{"compound": "non-crystalline Se0.41Ge0.3As0.29", "method": "r2SCAN with HSE06's shift", "remark": "a learned potential made the glass; this method failed a lab check: Tauc gap, between like materials", "calculated Tauc-plot optical bandgap [eV]": 1.23}
{"compound": "non-crystalline Se0.82Si0.18", "method": "r2SCAN with HSE06's shift", "remark": "a learned potential made the glass; this method failed a lab check: Tauc gap, between like materials", "calculated Tauc-plot optical bandgap [eV]": 1.68}
{"compound": "non-crystalline Hf0.5Mg0.45Nb0.05O1.57", "method": "r2SCAN with HSE06's shift", "remark": "a learned potential made the glass", "calculated Tauc-plot optical bandgap [eV]": 4.79, "index of refraction at 633 nm": 1.960}
{"compound": "non-crystalline Te0.42Ge0.25Se0.21Ga0.12", "method": "r2SCAN with HSE06's shift", "remark": "a learned potential made the glass; this method failed a lab check: Tauc gap, between like materials", "calculated Tauc-plot optical bandgap [eV]": 0.700}
{"compound": "non-crystalline As0.36Sb0.28S0.19Se0.17", "method": "r2SCAN with HSE06's shift", "remark": "a learned potential made the glass; this method failed a lab check: Tauc gap, between like materials", "calculated Tauc-plot optical bandgap [eV]": 1.05}
{"compound": "non-crystalline Y0.42Sr0.38Hf0.2O1.41", "method": "r2SCAN with HSE06's shift", "remark": "a learned potential made the glass", "calculated Tauc-plot optical bandgap [eV]": 4.89, "index of refraction at 633 nm": 1.927}
{"compound": "non-crystalline Ta0.5Zr0.37W0.13O2.38", "method": "r2SCAN with HSE06's shift", "remark": "a learned potential made the glass", "calculated Tauc-plot optical bandgap [eV]": 4.35, "index of refraction at 633 nm": 2.124}
{"compound": "non-crystalline silicon barium oxynitride (Si0.85Ba0.15O0.705N0.763)", "method": "r2SCAN with HSE06's shift", "remark": "a learned potential made the glass", "calculated Tauc-plot optical bandgap [eV]": 4.93, "index of refraction at 633 nm": 1.755}
{"compound": "amorphous Si66Al17Y17 oxynitride with 32% N", "method": "r2SCAN with HSE06's shift", "remark": "a learned potential made the glass", "calculated Tauc-plot optical bandgap [eV]": 5.13, "index of refraction at 633 nm": 1.781}
{"compound": "non-crystalline Sb0.43Se0.3Ga0.17Ge0.1", "method": "r2SCAN with HSE06's shift", "remark": "a learned potential made the glass; this method failed a lab check: Tauc gap, between like materials", "calculated Tauc-plot optical bandgap [eV]": 0.391}
{"compound": "non-crystalline Se0.48As0.35Ge0.17", "method": "r2SCAN with HSE06's shift", "remark": "a learned potential made the glass; this method failed a lab check: Tauc gap, between like materials", "calculated Tauc-plot optical bandgap [eV]": 1.37}
{"compound": "non-crystalline GeZrTiOx (Ge:Zr:Ti = 79:12:9)", "method": "r2SCAN with HSE06's shift", "remark": "a learned potential made the glass", "calculated Tauc-plot optical bandgap [eV]": 4.94, "index of refraction at 633 nm": 1.738}
{"compound": "non-crystalline Ta0.37Hf0.35Ge0.22W0.06O2.25", "method": "r2SCAN with HSE06's shift", "remark": "a learned potential made the glass", "calculated Tauc-plot optical bandgap [eV]": 4.47, "index of refraction at 633 nm": 1.993}
{"compound": "amorphous Hf50Y50 oxide", "method": "r2SCAN with HSE06's shift", "remark": "a learned potential made the glass", "calculated Tauc-plot optical bandgap [eV]": 5.49, "index of refraction at 633 nm": 2.040}
{"compound": "amorphous Zr54Al46 oxide", "method": "r2SCAN with HSE06's shift", "remark": "a learned potential made the glass", "calculated Tauc-plot optical bandgap [eV]": 5.34, "index of refraction at 633 nm": 1.987}
{"compound": "non-crystalline Zr0.69Ti0.31Ox", "method": "r2SCAN with HSE06's shift", "remark": "a learned potential made the glass", "calculated Tauc-plot optical bandgap [eV]": 4.41, "index of refraction at 633 nm": 2.255}